Simulation summary

compound, case, theory, remark, result
ionic dissociation of C4H7NO4 in liquid H2O yielding C4H6NO4⁻ + H⁺, "ligand, in any protonation state: iminodiacetate", ωB97M-V/SMD//B3LYP-D4 with 12 explicit outer waters, the method's mean absolute error on like measurements is 1.1 log units, pKa at 25 °C 4.3; standard Gibbs energy of reaction at 25 °C 24.5 kJ/mol
[CoF(H2O)5]²⁺(aq) ⇌ [CoF(OH)(H2O)4]⁺(aq) + H⁺(aq), -, ωB97M-V/SMD//B3LYP-D4 with no outer waters and a literature proton hydration energy, this method missed its lab check; the method's mean absolute error on like measurements is 4.1 log units, pKa at 25 °C -4.3; standard Gibbs energy of reaction at 25 °C -24.4 kJ/mol
[Ga(C6H5O2)(H2O)4]²⁺(aq) ⇌ [Ga(C6H4O2)(H2O)4]⁺(aq) + H⁺(aq), "ligand, in any protonation state: catecholate", ωB97M-V/C-PCM//B3LYP-D4 with no outer waters and a literature proton hydration energy, the same calculation in ωB97M-V/SMD missed its lab check, pKa at 25 °C -9.9
formation of the [WO2(HPO4)(OH)(H2O)2]⁻ anion by H⁺ release from aqueous [WO2(H2PO4)(OH)(H2O)2], "ligand, in any protonation state: phosphate", r2SCAN-D4/SMD//B3LYP-D4 with 12 explicit outer waters, the same calculation in ωB97M-V/SMD missed its lab check; the method's mean absolute error on like measurements is 2.6 log units, pKa at 25 °C -2.1